First-principles data

CaRhZn (No. 62) was studied in SevenNet-0 (machine-learned potential), where its K$_{0}$ equals 73 GPa.
Br substituting for O in β-PbO2 (P42/mnm) (1 in 16) was studied in GGA-PBEsol, where its ΔE$_{sub}$ equals 1.30 eV.
Within SOGGA, the (110) surface of Na2LiCoH6 (Fm-3m) (7.4 Å film) is found to have a calculated smallest direct gap of 1.550 eV.
Within r²SCAN, Hf$_{2}$ZrIn$_{4}$ (No. 127) is found to have a mean density of states in a window of roughly ±0.4 eV centred on E$_{F}$ of 0.627 states/eV per atom and a mixing energy relative to Hf$_{3}$In$_{4}$ and Zr$_{3}$In$_{4}$ in the P4/mbm structure of 14.27 meV per atom.